Computed values

Compound; Space group; System; Functional; Remark; Result
ferroelectric orthorhombic HfO2; -; Ta dopant on a Hf site, Q = -1, S = 1, ~C1; DD-PBE0 on HSE06 geometries; the electron may be partly the host's own; "total hafnium spin population 0.18 electrons; total oxygen spin population 0.51 electrons; total tantalum spin population 1.31 electrons"
ordered Hf0.5Zr0.5O2; Pc, No. 7; complex formed by a Ti dopant on a Hf site and a La dopant on a Zr site, spin-1/2 center of approximate C1 symmetry in the 0 charge state, polar o-phase, Hf and Zr ordered on alternate (001) planes; HSE; a lower, rearranged state exists; "total hafnium spin population 0.00 electrons; total lanthanum spin population 0.02 electrons; total oxygen spin population 1.03 electrons; total titanium spin population -0.03 electrons; total zirconium spin population -0.02 electrons"